Simulation summary

Compound, Space group, System, Functional, Remark, Result
monoclinic Sn3Ge4Si5, Cm, "In_Sn defect (next to 2 Ge, 1 Si and 1 Sn), 1/6 substitution", GGA-PBEsol, doubtful: it relaxed to a cell whose proportions differ from the given one's by over 8%, energy of substitution 0.19 eV
rhombohedral Ga4AlAs4Sb, R3m, "Sn_Al defect, 1/4 substitution", r²SCAN+D3(BJ)-ATM, -, calculated gap between the highest occupied and lowest unoccupied levels 0.000 eV
monoclinic Sr2PbB3P3O15, C2, -, r²SCAN, -, ΔH_f -2.74 eV/atom
monoclinic Mn3Fe4 intermetallic, C2/m, -, GGA-PBEsol, -, mean density of states in a window of roughly ±0.2 eV centred on E_F 1.313 states/eV per atom; near-E_F spin polarization 46.95 %; largest on-site spin moment 2.084 μB
rhombohedral Ag3CuF8 (silver copper fluoride), R-3m, "Cd_Cu defect, 1/4 substitution", r²SCAN, -, "unit-cell parameter a 7.498 Å; lattice parameter c 9.527 Å; doped-site bond distance d_avg, averaged over the 6 nearest neighbours 2.197 Å; per-atom volume change ΔV/V_0 1.938 %"
SrAuCuGe2, I-4m2, "Si substituting for Ge, 1 in 10", optB88-vdW, doubtful: it includes the strain energy of another functional's geometry, energy of substitution -0.04 eV
hexagonal Laves phase ZrV2, -, -, r²SCAN+D3(BJ), -, mean density of states in a window of roughly ±0.4 eV centred on E_F 1.554 states/eV per atom
monoclinic WP4 (tungsten phosphide), C2/c, "As_P defect (next to 2 P and 2 W), 1/24 substitution", mBEEF, doubtful: it includes the strain energy of another functional's geometry, energy of substitution 0.53 eV
Rb2NaHgF6, I4/m, "Ba substituting for Rb, 1 in 6", GGA-PBEsol, -, energy of substitution -5.37 eV
orthorhombic MnCr2TaO8 (manganese chromium tantalum oxide), Cmmm, "(100) facet, 9.5 Å thin film", GGA-PBEsol, not the ground state, surface energy σ 0.96 J/m²
Fe8Pt4NiPd, Amm2, -, r²SCAN, -, magnetic moment per atom 1.74 μB per atom
full-Heusler FeCo2Ge, -, -, LAK, -, mean density of states in a window of roughly ±0.4 eV centred on E_F 0.168 states/eV per atom; near-E_F spin polarization 72.95 %; largest on-site spin moment 3.131 μB
Sr2Pd intermetallic, -, "thin (001)-oriented layer, about 10 Å thick, with calcium in place of the outermost strontium", SOGGA, -, mean density of states in a window of roughly ±0.2 eV centred on E_F 0.666 states/eV per atom
rhombohedral ZrS2 (zirconium sulfide), R-3m, -, LDA, -, hole effective mass (harmonic mean over directions) 0.623 m0
tetragonal LaCu2O4 (lanthanum copper oxide), I41/a, "V_La^{0} defect, cell size N_atoms = 28", HSE, -, mean density of states in a window of roughly ±0.4 eV centred on E_F 0.057 states/eV per atom; near-E_F spin polarization 98.71 %; net magnetic moment of the simulation cell (spin only) 1 μB; largest on-site spin moment 0.305 μB
orthorhombic RaPdO2 (radium palladium oxide), Cmcm, -, LDA, doubtful, average high-frequency dielectric constant 5.519; directionally averaged long-wavelength refractive index 2.349
monoclinic InSb5Te9, Cm, -, r²SCAN+D3(BJ), -, volume 32.5 A^3/atom
rhombohedral BaSrBiSbO6, R3, "V_O^{0} defect (4-fold site), cell size N_atoms = 30", HSE, -, calculated widest DOS gap near the Fermi level E_F 2.373 eV; calculated gap between the highest occupied and lowest unoccupied levels 2.373 eV
triclinic BaSiTe3, P-1, -, r²SCAN, doubtful, hole effective mass (harmonic mean over directions) 1.047 m0
orthorhombic K2MnI3Cl3, Fmm2, -, PET-OMat-S (machine-learned potential), -, volume 34.5 A^3/atom
Y2Pt4InAl intermetallic, -, "thin (10-10)-oriented layer, ≈8-Å-thick layer", r²SCAN, -, mean density of states in a window of roughly ±0.2 eV centred on E_F 0.446 states/eV per atom
tetragonal Rb2MgMnF6 (rubidium magnesium manganese fluoride), P4/mmm, -, rSCAN, not the ground state, calculated energy gap 3.46 eV
tetragonal HfTiCu intermetallic, I4mm, -, GGA-PBEsol, -, single-crystal elastic constant C13 109.4 GPa; single-crystal elastic constant C33 178.1 GPa; single-crystal elastic constant C44 79.11 GPa; Poisson's ratio (Voigt–Reuss–Hill average) 0.306; polycrystalline longitudinal sound velocity 4.662 km/s; transverse wave speed c_T in a polycrystalline solid 2.465 km/s
triclinic GeCr2VSe2S4, P1, -, r²SCAN, -, magnetic moment per atom 0.75 μB per atom